Calculated properties

When the complex formed by Ge on the Si site and O on the C site in 4H-SiC (4H polytype, charge 0, on the Si site with 4 C at 1.89 to 1.90 Å and the C site with 4 Si at 1.89 Å, atom: Ge with 3 C at 1.96 to 2.07 Å and 1 O at 2.45 Å, part of the defect) is calculated with r²SCAN ΔSCF (remark: such values missed their lab check), the Ge 2p core-level shift with respect to Ge_Si in the 0 charge state is -0.65 eV, the initial-state contribution to the Ge 2p core-level shift relative to substitutional Ge on the Si site in charge state 0 is -0.32 eV and the final-state contribution to the Ge 2p core-level shift relative to Ge on the Si site in charge state 0 is -0.33 eV.
When RuCp2 adsorbed on bare Al(111) (coverage 0.91 per nm², intact) is calculated with vdW-DF2 (remark: the same calculation in r2SCAN+rVV10 missed its lab check), the ΔE_ads (negative means binding) is -0.44 eV.
We ran RPBE//rev-vdW-DF2 on the SiH₃SiHSiH₃* → SiH₃SiH* + SiH₃* step on the Si-terminated ZrSi₂(021) slab (bulk axes ordered c < a < b) (remark: not checked against measurements; a bond is so stretched that an adsorbate may be little more than its pieces) and found that its ΔE_rxn (species adsorbed separately) is -0.63 eV.
We ran DFT-r2SCAN on an O atom (bonded to 4 In; 3.84 Å from the defect) at an O vacancy holding two H (charge 0; as two H on metals; the missing O was bonded to 4 In; nearest metals In at 2.0 Å, In at 2.2 Å, In at 2.3 Å, In at 2.6 Å and In at 3.7 Å) in amorphous In2O3 (remark: not checked against measurements; a learned potential made the glass; with the core hole its sign may differ) and found that its initial-state ΔBE(O 1s) vs. the O mean in the defect-free film is 0.22 eV and its initial-state O 1s core-level binding energy shift relative to the same atom in the defect-free structure is 0.18 eV.
We ran DFT-r2SCAN on an O atom (bonded to 1 In and 2 Ga; 3.28 Å from the defect) at an O vacancy (charge 0; the missing O was bonded to 3 In and 1 Zn; nearest metals In at 1.7 Å, Zn at 1.7 Å, In at 2.3 Å, In at 2.6 Å and Ga at 3.6 Å) in InGaZnO₄ in the amorphous state (remark: not checked against measurements; a learned potential made the glass; with the core hole its sign may differ) and found that its initial-state ΔBE(O 1s) vs. the O mean in the defect-free film is 0.31 eV and its initial-state O 1s core-level binding energy shift relative to the same atom in the defect-free structure is 0.14 eV.
We ran r²SCAN+rVV10 on one HF molecule in densified non-crystalline SiO₂ (in the ring of 10 Si and 10 O forming one cell's limiting constriction, whose centre lies 1.87 Å from the nearest atom of the undistorted network, shortest contact 1.58 Å for H···O) (remark: the glass is a bond-switching model) and found that its length of the jump through the saddle point is 4.4 Å, its net displacement of the most displaced host atom in the barrier-crossing event is 0.2 Å, its hopping barrier for that one jump from its shallower minimum, using coarser settings is 0.88 eV and its barrier height of that single hop above the lower of its two minima, at coarser numerical settings is 1.06 eV.
We ran r²SCAN+rVV10 on SiF4 adsorbed on TiN(111), with a full layer of O in the places of the next N (coverage 1.08 per nm², intact) (remark: an idealized termination) and found that its E_def(surface) is 0.00 eV, its ΔE_def of the adsorbate is 0.01 eV, its E_int between the deformed adsorbate and surface is -0.34 eV, its ΔEc,nl on adsorption (nonlocal dispersion term) is -0.22 eV, its ΔE_ZPE on adsorption is 0.01 eV and its highest harmonic wavenumber of the adsorbate is 1018 1/cm.
We ran RPBE ΔSCF on r²SCAN+rVV10 geometries on an N atom (in H3N2; bonded to 2 H and N, and to Ru of the surface) of the adsorbed product of the step N2H4 → NHNH2* + H* (N2H4 dissociates at a bond to H) on O(2×2)/Ru(0001) surface with hcp-site O at 1/4 ML coverage (θ = 0.99 nm⁻²) (remark: the product may have lower forms) and found that its N 1s XPS peak position on a Fermi-referenced binding-energy scale calibrated with one measured line is 400.61 eV.